Ag2 Hf1 Mg1 Se4 (I$\bar{4}$)
functional: r²SCAN+D3(BJ)
formation energy: -0.9 eV/atom

cubic strontium titanate
functional: r2SCAN
remark: doubtful
hole mass (harmonic mean over directions): 1.151 m_e

Ba1 O6 Pb4 Sr1 (Amm2)
functional: r2SCAN
volume: 21 Å³/atom

Co1 Fe1 Mn14 (P4/mmm)
functional: vdW-DF2
remark: doubtful: it includes the strain energy of another functional's geometry
formation energy: 0.1 eV/atom

La2ZnPtO6 (R-3)
functional: MACE-MPA-0 (machine-learned potential)
energy relative to the P21/c structure: 20.55 meV/atom

Cr2 Si2 Y1 (I4/mmm)
functional: PBEsol
lattice constant a: 3.859 Å
lattice constant c: 10.56 Å
density: 5.263 g/cm³
mean distance to the nearest neighbour: 2.517 Å
shortest distance from Cr to its first shell of neighbours: 2.400 Å
longest distance from Cr to its first shell of neighbours: 2.400 Å

Sr8RuIrO12 (R-3)
functional: r2SCAN
lattice constant a: 9.753 Å
lattice constant c: 11.94 Å
density: 6.007 g/cm³
mean distance to the nearest neighbour: 2.232 Å

Al1 Br1 S1 (R3m)
functional: rSCAN
calculated band gap: 2.9 eV

B2 CuTi (Pm$\bar{3}$m)
functional: SevenNet-l3i5 (machine-learned potential)
remark: without LO-TO splitting
highest zone-center phonon frequency: 167 cm-1

Te1 W2 (C2/m)
functional: r2SCAN
density of states within about 0.4 eV of the Fermi level: 0.512 states/eV per atom

Cl1 Ho1 S1 (Pmmn), -0.75% strain applied along the [001] axis
functional: HSE06+D3(BJ)
remark: doubtful
calculated band gap: 3.7 eV

Hg3 Se4 Zn1 (Amm2), under biaxial strain of +0.5% in the (100) plane
functional: r2SCAN
lattice constant a: 4.245 Å
lattice constant b: 8.616 Å
lattice constant c: 12.22 Å
density: 7.302 g/cm³
mean distance to the nearest neighbour: 2.576 Å
shortest distance from Hg to its first shell of neighbours: 2.649 Å

Pd6SbTe2 (I4mm), at 7.5 GPa
functional: HSE06
density of states within about 0.2 eV of the Fermi level: 0.344 states/eV per atom

Ni1 Rh2 Ru7 (P3m1), under biaxial strain of -1.5% in the (0001) plane
functional: PBEsol
density of states within about 0.2 eV of the Fermi level: 0.954 states/eV per atom
energy relative to the unstrained cell: 12.88 meV/atom
mean in-plane stress, positive in tension: -10.86 GPa

O8 Si3 Sn1 (Immm), -2.25% strain applied along the [100] axis
functional: r2SCAN
lattice constant a: 5.518 Å
lattice constant b: 6.094 Å
lattice constant c: 6.283 Å
density: 5.202 g/cm³
mean distance to the nearest neighbour: 1.781 Å
shortest distance from Si to its first shell of neighbours: 1.742 Å

Co2 Mn1 Pt8 (C2/m)
functional: MS-PBEl
density of states within about 0.4 eV of the Fermi level: 0.818 states/eV per atom
spin polarisation near the Fermi level: -1.80 %
largest spin moment on one atom: 3.903 μB

C6 F15 P1 (R$\bar{3}$), pressurized to 3 GPa
functional: r²SCANh
calculated smallest direct gap: 5.962 eV

Er1 Ir1 Si3 (I4mm)
functional: PBEsol
density of states within about 0.2 eV of the Fermi level: 1.609 states/eV per atom
spin polarisation near the Fermi level: -84.62 %
largest spin moment on one atom: 2.471 μB

As2 Cd2 Sr1 (P$\bar{3}$m1)
functional: MACE-MPA-0 (machine-learned potential)
volume: 26 Å³/atom

Ag1 H4 N1 S4 W1 (I$\bar{4}$)
functional: HSE06+D3
volume: 17 Å³/atom

V11Co (Immm), -2.4% uniaxial strain along [001]
functional: PET-OMat-S (machine-learned potential)
energy relative to the unstrained cell: 1.492 meV/atom
uniaxial stress, positive in tension: -1.629 GPa

C40 niobium disilicide
functional: PBEsol
transverse speed of sound in a polycrystal: 5.104 km/s
elastic Debye temperature: 688.7 K
experiment: Debye temperature 579 K (calorimetric, low-temperature specific heat)

BaSrHgPb (F-43m)
functional: BEEF-vdW
remark: doubtful: the gap is so narrow that the bands may be crossed or inverted
calculated band gap: 0.1 eV

Al1 Cd1 Pd2 Sr1 (I$\bar{4}$m2)
functional: PET-OMat-S (machine-learned potential)
lowest optical phonon at the zone centre (negative if imaginary): 66.17 cm⁻¹

rhenium hexachloride (ReCl$_6$) (P$\bar{3}$1m), under biaxial strain of -1% in the (0001) plane
functional: TASK
density of states within about 0.2 eV of the Fermi level: 0.488 states/eV per atom
spin polarisation near the Fermi level: 100 %
largest spin moment on one atom: 1.131 μB

Cu2 Fe3 (R$\bar{3}$m)
functional: HISS
remark: not the ground state
density of states within about 0.2 eV of the Fermi level: 0.252 states/eV per atom
spin polarisation near the Fermi level: -23.87 %
largest spin moment on one atom: 3.030 μB

Cu1 Dy1 Pb1 (F$\bar{4}$3m)
functional: r2SCAN
density of states within about 0.2 eV of the Fermi level: 2.563 states/eV per atom
mean Fermi velocity: 0.527 10⁵ m/s
spin polarisation near the Fermi level: -94.26 %
largest spin moment on one atom: 4.698 μB

Hf1 Pd4 Pt2 Zr1 (P4/mmm), (110)-plane biaxial strain: +1.6%, cell clamped out of plane
functional: PBEsol
remark: doubtful: the average over energy may be far from the value at the Fermi level itself, and can even change the other way
density of states within about 0.2 eV of the Fermi level: 0.286 states/eV per atom

La2 Li1 Mg1 Ru2 Si4 (C222), under biaxial strain of +1.5% in the (001) plane
functional: vdW-DF2
volume: 20 Å³/atom

Lu2 Si1 Zn1 (P4/mmm)
functional: SevenNet-0 (machine-learned potential)
bulk modulus: 76 GPa

TiCoPtAl (F-43m), +2.4% uniaxial strain along [001]
functional: OFR2
density of states within about 0.2 eV of the Fermi level: 0.338 states/eV per atom
mean Fermi velocity: 2.543 10⁵ m/s
spin polarisation near the Fermi level: 36.61 %
largest spin moment on one atom: 1.517 μB
energy relative to the unstrained cell: 2.953 meV/atom
uniaxial stress, positive in tension: 2.803 GPa

C1 I2 Y2 (P$\bar{3}$m1)
functional: r²SCAN+D3(BJ)
formation energy: -1.4 eV/atom